When TaPd$_2$Au$_2$ [#12] is calculated with DFT (r2SCAN), the avg. Bader charge (Ta) is 1.68 e, the avg. Bader charge (Pd) is -0.33 e and the avg. Bader charge (Au) is -0.51 e. When BaPtRhO6 [P312] is calculated with DFT (r2SCAN), the avg. Bader charge (Ba) is 1.71 e, the avg. Bader charge (Pt) is 1.81 e, the avg. Bader charge (Rh) is 1.84 e and the avg. Bader charge (O) is -0.89 e. We ran DFT (r2SCAN) on FeNiRh [#44] and found that its avg. Bader charge (Fe) is 0.60 e, its avg. Bader charge (Ni) is -0.09 e and its avg. Bader charge (Rh) is -0.51 e. When CaCoPdSi$_2$ [#119] is calculated with DFT (r2SCAN), the avg. Bader charge (Ca) is 1.40 e, the avg. Bader charge (Co) is -0.24 e, the avg. Bader charge (Pd) is -1.07 e and the avg. Bader charge (Si) is -0.04 e. We ran DFT (r2SCAN) on protactinium tetrafluoride [#114] and found that its avg. Bader charge (Pa) is 3.01 e and its avg. Bader charge (F) is -0.75 e. When KV(HPO3)2 [Cmc21] is calculated with r2SCAN+U, the avg. Bader charge (K) is 0.90 e, the avg. Bader charge (V) is 2.08 e, the avg. Bader charge (H) is -0.58 e, the avg. Bader charge (P) is 3.68 e and the avg. Bader charge (O) is -1.53 e. When C14H11ClN2OS [P-1] is calculated with r2SCAN+rVV10, the avg. Bader charge (C) is 0.17 e, the avg. Bader charge (H) is 0.15 e, the avg. Bader charge (O) is -1.22 e, the avg. Bader charge (N) is -1.32 e, the avg. Bader charge (S) is 0.06 e and the avg. Bader charge (Cl) is -0.27 e. We ran DFT (r2SCAN) on LaHTe [#187] and found that its avg. Bader charge (La) is 1.74 e, its avg. Bader charge (H) is -0.62 e and its avg. Bader charge (Te) is -1.12 e. When manganese borohydride [#118] is calculated with DFT (r2SCAN), the avg. Bader charge (Mn) is 1.39 e, the avg. Bader charge (B) is 1.77 e and the avg. Bader charge (H) is -0.62 e. We ran DFT (r2SCAN) on Pd$_2$Au$_3$Bi$_4$ [#12] and found that its avg. Bader charge (Pd) is -0.32 e, its avg. Bader charge (Au) is -0.41 e and its avg. Bader charge (Bi) is 0.47 e. We ran r2SCAN+U+rVV10 on Ni(HSeO$_3$)$_2$·4H$_2$O [#15] and found that its avg. Bader charge (Ni) is 1.43 e, its avg. Bader charge (H) is 0.65 e, its avg. Bader charge (Se) is 2.07 e and its avg. Bader charge (O) is -1.21 e. We ran r2SCAN+U on SrBi$_4$Fe$_4$TiO$_{15}$ [#8] and found that its avg. Bader charge (Sr) is 1.64 e, its avg. Bader charge (Bi) is 1.93 e, its avg. Bader charge (Fe) is 1.87 e, its avg. Bader charge (Ti) is 2.31 e and its avg. Bader charge (O) is -1.28 e. We ran DFT (r2SCAN) on Sr$_3$In$_9$Sn$_2$ [#71] and found that its avg. Bader charge (Sr) is 1.37 e, its avg. Bader charge (In) is -0.35 e and its avg. Bader charge (Sn) is -0.47 e. We ran r2SCAN+U on MnVSb$_2$O$_8$ [#65] and found that its avg. Bader charge (Mn) is 1.92 e, its avg. Bader charge (V) is 2.03 e, its avg. Bader charge (Sb) is 3.08 e and its avg. Bader charge (O) is -1.26 e. When MnSn5Cl12 [C2/m] is calculated with r2SCAN+U+rVV10, the avg. Bader charge (Mn) is 1.46 e, the avg. Bader charge (Sn) is 1.34 e and the avg. Bader charge (Cl) is -0.68 e. When ScAuZn$_3$ [#44] is calculated with DFT (r2SCAN), the avg. Bader charge (Sc) is 1.56 e, the avg. Bader charge (Au) is -1.25 e and the avg. Bader charge (Zn) is -0.10 e.